Task: estimate the DFT-LDA result for MgZnO2 in Cm.
Answer: volume 12 Å³/atom

Task: estimate the PET-OMAD-S (machine-learned potential) result for orthorhombic InBi2N3 in Immm (remark: without LO-TO splitting).
Answer: highest optical phonon frequency at Γ 382 1/cm